DFT results

With optB86b-vdW, we obtain for FeAlSi2 (space group Cmcm, no. 63) a D(E) averaged from about 0.2 eV below to about 0.2 eV above EF of 0.365 states/eV per atom. Calculations on Au2Sn (space group Fm-3m, no. 225) with HSE06 yield a D(E) averaged from about 0.2 eV below to about 0.2 eV above EF of 0.317 states/eV per atom and an average Fermi velocity of 13.85 10⁵ m/s. With SOGGA, we obtain for CuNb2Sb3 (space group P-4m2, no. 115) a D(E) averaged from about 0.2 eV below to about 0.2 eV above EF of 0.581 states/eV per atom, a Voigt–Reuss–Hill shear modulus of 86.31 GPa, a Hill Young's modulus EH of 215.1 GPa, an elastic stiffness constant C11 of 215.4 GPa, an elastic stiffness constant C12 of 113.5 GPa and an elastic stiffness constant C13 of 88.82 GPa. With LDA, we obtain for WTiSi2 (space group Pmn21, no. 31) (-2.4% biaxial strain in the (010) plane) a D(E) averaged from about 0.2 eV below to about 0.2 eV above EF of 0.601 states/eV per atom, a total energy per atom referenced to zero strain of 17.79 meV atom⁻¹ and an average in-plane stress (tensile positive) of -8.499 GPa.